Compound  Case  Theory  Remark  Result
AlH3(N(CH3)3) adsorbed on Al/Sc-terminated Al3Sc(111) precovered with 10.3 Sc per nm²  in-plane cell area 1.16 nm²  rev-vdW-DF2  it may split as it lands  net atoms-in-molecules (AIM) charge of the adsorbate -1.64 e; work function shift upon adsorption -1.15 eV; harmonic ν_max of the adsorbate 3049 1/cm
adsorbed CH3CH2I on Mo(110) with preadsorbed CH2CHCH2 at 2.7 per nm²  in-plane cell area 1.12 nm²  rev-vdW-DF2  -  net atoms-in-molecules (AIM) charge of the adsorbate -0.25 e; work function shift upon adsorption -0.26 eV; harmonic ν_max of the adsorbate 3069 1/cm
SiClF adsorbed on Co/Si-terminated CoSi(100)  -  rev-vdW-DF2  -  net atoms-in-molecules (AIM) charge of the adsorbate -0.06 e; adsorption-induced work function shift Δφ for a surface area of 1.17 nm² per adsorbate 0.29 eV; harmonic ν_max of the adsorbate 808 1/cm
CHCHCHCHCH* on Si-terminated TiSi2(021) (C49 phase, cell with a < c < b)  -  rev-vdW-DF2  -  net atoms-in-molecules (AIM) charge of the adsorbate -1.94 e; adsorption-induced work function shift Δφ for a surface area of 1.36 nm² per adsorbate -0.41 eV; harmonic ν_max of the adsorbate 3063 1/cm
AlH3(N(CH3)3) adsorbed on Ru(0001) precovered with 13.8 Al per nm²  in-plane cell area 1.02 nm²  rev-vdW-DF2  an adsorbed state may be short-lived  net atoms-in-molecules (AIM) charge of the adsorbate -1.22 e; work function shift upon adsorption -1.82 eV; harmonic ν_max of the adsorbate 3042 1/cm
SiMe3Cl adsorbed on fluorinated monoclinic ZrO2(-111), with 18.0 F per nm²  intact molecule, surface coverage 0.75 nm^-2  r2SCAN+rVV10  the surface is metastable, as it has a lower form; a bond of the surface opens  net QTAIM charge of the adsorbate 0.09 e; vacuum-level change caused by the adsorbate -0.74 eV
Rh(CH2CHCH2)(CH2CHCH) on Si-terminated MnP-type RhSi(011), axes b < a < c  -  rev-vdW-DF2  some starts fell apart, so it may be short-lived  net atoms-in-molecules (AIM) charge of the adsorbate -1.47 e; adsorption-induced work function shift Δφ for a surface area of 1.58 nm² per adsorbate -0.43 eV; harmonic ν_max of the adsorbate 3105 1/cm
TiN(111) with 1 ML O on the next N sites, H on 1/3 of the O, and adsorbed HCl  intact molecule, surface coverage 1.08 nm^-2  r2SCAN+rVV10  an idealized termination  net QTAIM charge of the adsorbate -0.07 e; Δφ upon adsorption 0.98 eV
SiH3(NMe2) adsorbed on hydroxylated monoclinic HfO2(-111), with 2.3 terminal OH and 2.3 bridging OH per nm²  intact molecule, surface coverage 0.76 nm^-2  r2SCAN+rVV10  -  net QTAIM charge of the adsorbate 0.28 e; vacuum-level change caused by the adsorbate -0.19 eV
cyclo[CCHCHCHCHCH]* on Co(0001)  -  rev-vdW-DF2  -  net atoms-in-molecules (AIM) charge of the adsorbate -0.63 e; adsorption-induced work function shift Δφ for a surface area of 0.85 nm² per adsorbate -0.93 eV; harmonic ν_max of the adsorbate 3060 1/cm
atomic Mo adsorbed on Mo/Si-terminated tetragonal MoSi2(110)  -  rev-vdW-DF2  -  net atoms-in-molecules (AIM) charge of the adsorbate -0.10 e; adsorption-induced work function shift Δφ for a surface area of 1.25 nm² per adsorbate -0.31 eV; harmonic ν_max of the adsorbate 237 1/cm
Ni(cyclo[C(CHCH3)CHCHCHCH])(EtCp) adsorbed on Ni/Si-terminated NiSi(111)  -  rev-vdW-DF2  some starts fell apart, so it may be short-lived  net atoms-in-molecules (AIM) charge of the adsorbate -2.66 e; adsorption-induced work function shift Δφ for a surface area of 1.54 nm² per adsorbate -0.95 eV; harmonic ν_max of the adsorbate 3137 1/cm